| formula | space group | case | method | remark | mean outward relaxation of the nearest neighbours around the defect [angstrom] | largest displacement of a host atom [angstrom] |
|---|---|---|---|---|---|---|
| CaGeO3 | C2/c | neutral Ca-on-Ge antisite, 40-atom cell | HSE | - | 0.390 | 0.627 |
| Au-Ag-Zn-Al compound Au<sub>4</sub>AgZn<sub>2</sub>Al | R-3m | neutral point defect Al<sub>Ag</sub>, 32-atom supercell | r²SCAN | - | -0.031 | 0.133 |
| hafnium platinum nickel silicide HfPt<sub>2</sub>NiSi<sub>4</sub> | Pm | neutral point defect V<sub>Hf</sub>, 32-atom supercell | GGA-PBEsol | - | -0.116 | 0.768 |
| Zn<sub>4</sub>SeTe<sub>3</sub> | P3m1 | neutral point defect V<sub>Zn</sub> (site 3 of 4), 32-atom supercell | r²SCAN | - | -0.141 | 0.208 |
| Sc4SnC2Sb | P-6m2 | neutral Sc vacancy (site 1 of 2), 32-atom cell | r²SCAN | - | 0.161 | 0.162 |
| Mg-Nb-Ga compound MgNbGa<sub>2</sub> | P4/mmm | neutral point defect V<sub>Nb</sub>, 32-atom supercell | r²SCAN | - | -0.073 | 0.198 |
| KNaSmNbO5 | P4/nmm | neutral K vacancy, 36-atom cell | GGA-PBEsol | - | 0.122 | 0.123 |
| magnesium yttrium tin nitride Mg<sub>2</sub>YSnN | P4/mmm | neutral point defect V<sub>Sn</sub>, 30-atom supercell | r²SCAN | - | 0.025 | 0.051 |
| ThAsS | P4/nmm | neutral point defect V<sub>S</sub>, 24-atom supercell | r²SCAN | - | 0.022 | 0.034 |
| CuIn<sub>2</sub>AsTe<sub>2</sub> | I-4m2 | neutral point defect V<sub>As</sub>, 30-atom supercell | r²SCAN | - | -0.375 | 0.376 |
| cesium lithium antimonide CsLi<sub>2</sub>Sb | Pmmn | neutral point defect V<sub>Sb</sub>, 32-atom supercell | r²SCAN | - | 0.009 | 0.260 |
| Sr-Ca-Al compound Sr<sub>3</sub>CaAl<sub>8</sub> | Cm | neutral point defect V<sub>Al</sub> (site 1 of 4), 36-atom supercell | r²SCAN | - | 0.071 | 0.129 |
| Nb-Pt compound NbPt<sub>3</sub> | I4/mmm | neutral point defect V<sub>Pt</sub> (site 1 of 2), 36-atom supercell | r²SCAN | - | -0.050 | 0.054 |
| magnesium zinc oxide Mg<sub>5</sub>ZnO<sub>6</sub> | R32 | neutral point defect Mg<sub>Zn</sub>, 48-atom supercell | r²SCAN | - | -0.022 | 0.044 |
| Au-In compound Au<sub>3</sub>In<sub>4</sub> | I-43d | neutral point defect Au<sub>In</sub>, 28-atom supercell | r²SCAN | - | -0.033 | 0.128 |
| Mg2Zn6S7Se | Cm | neutral S vacancy (site 4 of 7), 32-atom cell | r²SCAN | - | -0.175 | 0.643 |
| B4P3As | P3m1 | neutral P-on-B antisite (site 1 of 4), 32-atom cell | r²SCAN | - | 0.212 | 0.244 |
| Fe3Co4Ni5 | P-4m2 | neutral Co-on-Ni antisite (site 3 of 3), 48-atom cell | GGA-PBEsol | - | -0.002 | 0.014 |
| Mg-Zr-Ti compound MgZr<sub>3</sub>Ti<sub>2</sub> | P4/mmm | neutral point defect V<sub>Ti</sub>, 24-atom supercell | r²SCAN | - | -0.154 | 2.297 |
| Ta<sub>5</sub>C<sub>2</sub>N<sub>3</sub> | Cm | neutral point defect V<sub>C</sub> (site 1 of 2), 30-atom supercell | r²SCAN | - | 0.032 | 0.044 |
| tin platinum selenide Sn<sub>4</sub>PtSe<sub>10</sub> | P-3m1 | neutral point defect Pt<sub>Sn</sub> (site 1 of 2), 45-atom supercell | r2SCAN+rVV10 | - | -0.187 | 0.195 |
| In<sub>2</sub>Ga<sub>4</sub>N<sub>5</sub>As | P3 | neutral point defect V<sub>In</sub> (4-fold site), 36-atom supercell | r²SCAN | - | 0.185 | 0.191 |
| Fe3Pt4PdNi4 | Pm | neutral Pt-on-Fe antisite (next to 5 Ni and 7 Pt), 24-atom cell | r²SCAN | - | 0.037 | 0.080 |
| Sc-Hf-Pt compound ScHf<sub>3</sub>Pt<sub>12</sub> | P4/mmm | neutral point defect V<sub>Pt</sub> (site 2 of 5), 32-atom supercell | r²SCAN | - | -0.028 | 0.051 |
| Sc3Ga3Al2N8 | P-4 | neutral Al vacancy (site 1 of 2), 32-atom cell | r²SCAN | doubtful: the cell, or its vacuum, may be too small for this result | 0.595 | 0.603 |
| tantalum vanadium carbide TaV<sub>5</sub>C<sub>6</sub> | C2/m | neutral point defect Vac<sub>V</sub> (site 3 of 3), 36-atom supercell | r²SCAN | - | 0.026 | 0.128 |
| hafnium copper antimonide Hf<sub>5</sub>CuSb<sub>3</sub> | P6<sub>3</sub>/mcm | neutral point defect V<sub>Hf</sub> (7-fold site), 36-atom supercell | r²SCAN | - | -0.154 | 0.281 |
| titanium germanide Ti<sub>5</sub>Ge<sub>3</sub> | Fmmm | neutral point defect Ge<sub>Ti</sub> (14-fold site), 32-atom supercell | r²SCAN | - | 0.026 | 0.196 |
| ScAgTe2 | R3m | neutral Te vacancy (4-fold site), 28-atom cell | r²SCAN | - | -0.637 | 2.716 |
| LiMnSb | P4/nmm | neutral Sb vacancy, 24-atom cell | r²SCAN | - | -0.128 | 0.276 |
| MgLa4Zn | P4/mmm | neutral Mg vacancy, 24-atom cell | r²SCAN | - | -0.184 | 0.184 |
| Tl5Te2Br | I4/mcm | neutral Tl-on-Te antisite, 32-atom cell | r²SCAN | - | 0.001 | 0.228 |